Calculated properties

- ordered Ga0.5Al0.5BN2 (space group R3m), at p = 9 GPa: GGA-PBEsol (remark: without LO-TO splitting) highest Γ-point phonon frequency 1180 cm-1
- intermetallic SrPt2Zn3 (space group P6/mmm), shear strain of +1.12% between the [11-20] and [1-100] directions: r²SCAN (remark: without LO-TO splitting) highest Γ-point phonon frequency 219 cm-1
- MgCd4ZnTe6 (magnesium cadmium zinc telluride) (space group P3m1): GGA-PBEsol (remark: without LO-TO splitting) highest Γ-point phonon frequency 267 cm-1
- In2Ga3N3Bi2 (space group R3m): PET-MAD-S 1.6 (machine-learned potential) (remark: without LO-TO splitting) highest Γ-point phonon frequency 691 cm-1
- Y2SSe2 (space group R-3m): LDA (remark: without LO-TO splitting) highest Γ-point phonon frequency 271 cm-1
- lanthanum tungsten nitride (LaWN3) (space group P21/m), at the lattice parameters of YWN3: GGA-PBEsol (remark: without LO-TO splitting) highest Γ-point phonon frequency 976 cm-1
- Ag3TaSe4 (silver tantalum selenide) (space group P-43m): PET-OMat-S (machine-learned potential) (remark: without LO-TO splitting) highest Γ-point phonon frequency 243 cm-1
- CdAl5 (space group P-1): GGA-PBEsol (remark: without LO-TO splitting) highest Γ-point phonon frequency 299 cm-1
- Sr2ZrPbO6 (space group Pm): HSE (remark: without LO-TO splitting) highest Γ-point phonon frequency 752 cm-1
- intermetallic NbRu4Mo (space group P-6m2): GGA-PBEsol (remark: without LO-TO splitting) highest Γ-point phonon frequency 255 cm-1
- PbZnAuCuSe4 (space group I-4), at the lattice parameters of CuAuZnGeSe4: r²SCAN (remark: without LO-TO splitting) highest Γ-point phonon frequency 245 cm-1
- WSi3C4 (space group Amm2), -4.5% biaxial strain in the (001) plane: GGA-PBEsol (remark: without LO-TO splitting) highest Γ-point phonon frequency 865 cm-1